ZnPrSbO (P4/nmm) / r²SCAN / lattice thermal conductivity κa at 300 K from r2SCAN BTE calculations 4.43 W m⁻¹ K⁻¹ / phonon thermal conductivity along b at 300 K from r²SCAN Boltzmann transport calculations 4.43 W m⁻¹ K⁻¹ / phonon thermal conductivity along the c axis at 300 K from r2SCAN Boltzmann transport calculations 1.87 W m⁻¹ K⁻¹ / thermal-conductivity-weighted median phonon mean free path at 300 K from r2SCAN BTE calculations 12.9 nm / lattice contribution to the thermal conductivity at 300 K (directional average, single isotope per element, r2SCAN + BTE) 3.59 W m⁻¹ K⁻¹ / relative weight of four-phonon processes in the scattering of heat-conducting phonons at 300 K (r2SCAN Boltzmann transport) 12.4 %
BiIn2P (I-42d) / r2SCAN+rVV10 (remark: without scattering by electrons) / lattice thermal conductivity κa at 300 K from r2SCAN BTE calculations 5.59 W m⁻¹ K⁻¹ / phonon thermal conductivity along b at 300 K from r²SCAN Boltzmann transport calculations 5.59 W m⁻¹ K⁻¹ / phonon thermal conductivity along the c axis at 300 K from r2SCAN Boltzmann transport calculations 4.82 W m⁻¹ K⁻¹ / lattice contribution to the thermal conductivity at 300 K (directional average, single isotope per element, r2SCAN + BTE) 5.33 W m⁻¹ K⁻¹ / largest principal value of the r2SCAN BTE lattice thermal conductivity tensor at 300 K 5.59 W m⁻¹ K⁻¹
Hf3Y4O12 (P-1) / r²SCAN / lattice thermal conductivity κa at 300 K from r2SCAN BTE calculations 6.15 W m⁻¹ K⁻¹ / phonon thermal conductivity along b at 300 K from r²SCAN Boltzmann transport calculations 7.48 W m⁻¹ K⁻¹ / phonon thermal conductivity along the c axis at 300 K from r2SCAN Boltzmann transport calculations 5.41 W m⁻¹ K⁻¹ / thermal-conductivity-weighted median phonon mean free path at 300 K from r2SCAN BTE calculations 68.8 nm / lattice contribution to the thermal conductivity at 300 K (directional average, single isotope per element, r2SCAN + BTE) 6.43 W m⁻¹ K⁻¹ / relative weight of four-phonon processes in the scattering of heat-conducting phonons at 300 K (r2SCAN Boltzmann transport) 3.2 %
In2Cd5Te8 (I-4m2) / r²SCAN / lattice thermal conductivity κa at 300 K from r2SCAN BTE calculations 2.40 W m⁻¹ K⁻¹ / phonon thermal conductivity along b at 300 K from r²SCAN Boltzmann transport calculations 2.40 W m⁻¹ K⁻¹ / phonon thermal conductivity along the c axis at 300 K from r2SCAN Boltzmann transport calculations 2.89 W m⁻¹ K⁻¹ / thermal-conductivity-weighted median phonon mean free path at 300 K from r2SCAN BTE calculations 96.2 nm / lattice contribution to the thermal conductivity at 300 K (directional average, single isotope per element, r2SCAN + BTE) 2.58 W m⁻¹ K⁻¹ / relative weight of four-phonon processes in the scattering of heat-conducting phonons at 300 K (r2SCAN Boltzmann transport) 15.4 %
ordered Cd0.2Zn0.8Se0.8S0.2 (Imm2) / r²SCAN / lattice thermal conductivity κa at 300 K from r2SCAN BTE calculations 11.05 W m⁻¹ K⁻¹ / phonon thermal conductivity along b at 300 K from r²SCAN Boltzmann transport calculations 8.19 W m⁻¹ K⁻¹ / phonon thermal conductivity along the c axis at 300 K from r2SCAN Boltzmann transport calculations 9.35 W m⁻¹ K⁻¹ / thermal-conductivity-weighted median phonon mean free path at 300 K from r2SCAN BTE calculations 196.0 nm / lattice contribution to the thermal conductivity at 300 K (directional average, single isotope per element, r2SCAN + BTE) 9.84 W m⁻¹ K⁻¹ / relative weight of four-phonon processes in the scattering of heat-conducting phonons at 300 K (r2SCAN Boltzmann transport) 16.5 %
Ag2GaBTe4 (I-4) / r²SCAN / lattice thermal conductivity κa at 300 K from r2SCAN BTE calculations 1.24 W m⁻¹ K⁻¹ / phonon thermal conductivity along b at 300 K from r²SCAN Boltzmann transport calculations 1.24 W m⁻¹ K⁻¹ / phonon thermal conductivity along the c axis at 300 K from r2SCAN Boltzmann transport calculations 1.11 W m⁻¹ K⁻¹ / thermal-conductivity-weighted median phonon mean free path at 300 K from r2SCAN BTE calculations 34.3 nm / lattice contribution to the thermal conductivity at 300 K (directional average, single isotope per element, r2SCAN + BTE) 1.21 W m⁻¹ K⁻¹ / relative weight of four-phonon processes in the scattering of heat-conducting phonons at 300 K (r2SCAN Boltzmann transport) 20.0 %
Sr2SiO4 (Imma) / r²SCAN / lattice thermal conductivity κa at 300 K from r2SCAN BTE calculations 2.92 W m⁻¹ K⁻¹ / phonon thermal conductivity along b at 300 K from r²SCAN Boltzmann transport calculations 2.14 W m⁻¹ K⁻¹ / phonon thermal conductivity along the c axis at 300 K from r2SCAN Boltzmann transport calculations 1.75 W m⁻¹ K⁻¹ / thermal-conductivity-weighted median phonon mean free path at 300 K from r2SCAN BTE calculations 7.6 nm / lattice contribution to the thermal conductivity at 300 K (directional average, single isotope per element, r2SCAN + BTE) 2.28 W m⁻¹ K⁻¹ / relative weight of four-phonon processes in the scattering of heat-conducting phonons at 300 K (r2SCAN Boltzmann transport) 11.9 %
Bi3LaTe6 (P2_1/m) / r2SCAN+rVV10 / lattice thermal conductivity κa at 300 K from r2SCAN BTE calculations 0.68 W m⁻¹ K⁻¹ / phonon thermal conductivity along b at 300 K from r²SCAN Boltzmann transport calculations 1.23 W m⁻¹ K⁻¹ / phonon thermal conductivity along the c axis at 300 K from r2SCAN Boltzmann transport calculations 0.45 W m⁻¹ K⁻¹ / thermal-conductivity-weighted median phonon mean free path at 300 K from r2SCAN BTE calculations 25.7 nm / lattice contribution to the thermal conductivity at 300 K (directional average, single isotope per element, r2SCAN + BTE) 0.79 W m⁻¹ K⁻¹ / relative weight of four-phonon processes in the scattering of heat-conducting phonons at 300 K (r2SCAN Boltzmann transport) 6.3 %
CdZn2O3 (Cc) / r²SCAN / lattice thermal conductivity κa at 300 K from r2SCAN BTE calculations 10.92 W m⁻¹ K⁻¹ / phonon thermal conductivity along b at 300 K from r²SCAN Boltzmann transport calculations 9.23 W m⁻¹ K⁻¹ / phonon thermal conductivity along the c axis at 300 K from r2SCAN Boltzmann transport calculations 10.59 W m⁻¹ K⁻¹ / thermal-conductivity-weighted median phonon mean free path at 300 K from r2SCAN BTE calculations 59.1 nm / lattice contribution to the thermal conductivity at 300 K (directional average, single isotope per element, r2SCAN + BTE) 10.59 W m⁻¹ K⁻¹ / relative weight of four-phonon processes in the scattering of heat-conducting phonons at 300 K (r2SCAN Boltzmann transport) 11.3 %
orthorhombic YF3 (Pnma) / r²SCAN / lattice thermal conductivity κa at 300 K from r2SCAN BTE calculations 4.99 W m⁻¹ K⁻¹ / phonon thermal conductivity along b at 300 K from r²SCAN Boltzmann transport calculations 4.96 W m⁻¹ K⁻¹ / phonon thermal conductivity along the c axis at 300 K from r2SCAN Boltzmann transport calculations 3.18 W m⁻¹ K⁻¹ / thermal-conductivity-weighted median phonon mean free path at 300 K from r2SCAN BTE calculations 11.5 nm / lattice contribution to the thermal conductivity at 300 K (directional average, single isotope per element, r2SCAN + BTE) 4.38 W m⁻¹ K⁻¹ / relative weight of four-phonon processes in the scattering of heat-conducting phonons at 300 K (r2SCAN Boltzmann transport) 6.4 %
InGeS3 (R-3) / r2SCAN+rVV10 / lattice thermal conductivity κa at 300 K from r2SCAN BTE calculations 7.65 W m⁻¹ K⁻¹ / phonon thermal conductivity along b at 300 K from r²SCAN Boltzmann transport calculations 7.65 W m⁻¹ K⁻¹ / phonon thermal conductivity along the c axis at 300 K from r2SCAN Boltzmann transport calculations 1.97 W m⁻¹ K⁻¹ / thermal-conductivity-weighted median phonon mean free path at 300 K from r2SCAN BTE calculations 64.1 nm / lattice contribution to the thermal conductivity at 300 K (directional average, single isotope per element, r2SCAN + BTE) 5.80 W m⁻¹ K⁻¹ / relative weight of four-phonon processes in the scattering of heat-conducting phonons at 300 K (r2SCAN Boltzmann transport) 5.6 %
Zn2SrP2 (P-3m1) / r2SCAN+rVV10 / lattice thermal conductivity κa at 300 K from r2SCAN BTE calculations 10.25 W m⁻¹ K⁻¹ / phonon thermal conductivity along b at 300 K from r²SCAN Boltzmann transport calculations 10.25 W m⁻¹ K⁻¹ / phonon thermal conductivity along the c axis at 300 K from r2SCAN Boltzmann transport calculations 6.56 W m⁻¹ K⁻¹ / thermal-conductivity-weighted median phonon mean free path at 300 K from r2SCAN BTE calculations 54.7 nm / lattice contribution to the thermal conductivity at 300 K (directional average, single isotope per element, r2SCAN + BTE) 9.56 W m⁻¹ K⁻¹ / relative weight of four-phonon processes in the scattering of heat-conducting phonons at 300 K (r2SCAN Boltzmann transport) 11.9 %
inverse spinel magnesium indate (Imma) / r²SCAN / lattice thermal conductivity κa at 300 K from r2SCAN BTE calculations 19.21 W m⁻¹ K⁻¹ / phonon thermal conductivity along b at 300 K from r²SCAN Boltzmann transport calculations 21.57 W m⁻¹ K⁻¹ / phonon thermal conductivity along the c axis at 300 K from r2SCAN Boltzmann transport calculations 18.14 W m⁻¹ K⁻¹ / thermal-conductivity-weighted median phonon mean free path at 300 K from r2SCAN BTE calculations 161.3 nm / lattice contribution to the thermal conductivity at 300 K (directional average, single isotope per element, r2SCAN + BTE) 19.73 W m⁻¹ K⁻¹ / relative weight of four-phonon processes in the scattering of heat-conducting phonons at 300 K (r2SCAN Boltzmann transport) 3.4 %
orthorhombic calcium difluoride / r²SCAN / lattice thermal conductivity κa at 300 K from r2SCAN BTE calculations 2.86 W m⁻¹ K⁻¹ / phonon thermal conductivity along b at 300 K from r²SCAN Boltzmann transport calculations 2.90 W m⁻¹ K⁻¹ / phonon thermal conductivity along the c axis at 300 K from r2SCAN Boltzmann transport calculations 2.72 W m⁻¹ K⁻¹ / thermal-conductivity-weighted median phonon mean free path at 300 K from r2SCAN BTE calculations 3.8 nm / lattice contribution to the thermal conductivity at 300 K (directional average, single isotope per element, r2SCAN + BTE) 2.83 W m⁻¹ K⁻¹ / relative weight of four-phonon processes in the scattering of heat-conducting phonons at 300 K (r2SCAN Boltzmann transport) 16.0 % [experimental value: CaF2 (Fm-3m): thermal conductivity 9.7 W/(m K); CaF2 (phase not stated): thermal conductivity 9.7 W/(m K) (298 K, undoped)]
Ca3CdO4 (Cmmm) / r²SCAN / lattice thermal conductivity κa at 300 K from r2SCAN BTE calculations 9.74 W m⁻¹ K⁻¹ / phonon thermal conductivity along b at 300 K from r²SCAN Boltzmann transport calculations 8.80 W m⁻¹ K⁻¹ / phonon thermal conductivity along the c axis at 300 K from r2SCAN Boltzmann transport calculations 11.41 W m⁻¹ K⁻¹ / thermal-conductivity-weighted median phonon mean free path at 300 K from r2SCAN BTE calculations 50.6 nm / lattice contribution to the thermal conductivity at 300 K (directional average, single isotope per element, r2SCAN + BTE) 10.14 W m⁻¹ K⁻¹ / relative weight of four-phonon processes in the scattering of heat-conducting phonons at 300 K (r2SCAN Boltzmann transport) 12.0 %
ZnK2Te2 (Ibam) / r2SCAN+rVV10 / lattice thermal conductivity κa at 300 K from r2SCAN BTE calculations 0.96 W m⁻¹ K⁻¹ / phonon thermal conductivity along b at 300 K from r²SCAN Boltzmann transport calculations 0.76 W m⁻¹ K⁻¹ / phonon thermal conductivity along the c axis at 300 K from r2SCAN Boltzmann transport calculations 1.62 W m⁻¹ K⁻¹ / thermal-conductivity-weighted median phonon mean free path at 300 K from r2SCAN BTE calculations 18.7 nm / lattice contribution to the thermal conductivity at 300 K (directional average, single isotope per element, r2SCAN + BTE) 1.12 W m⁻¹ K⁻¹ / relative weight of four-phonon processes in the scattering of heat-conducting phonons at 300 K (r2SCAN Boltzmann transport) 9.4 %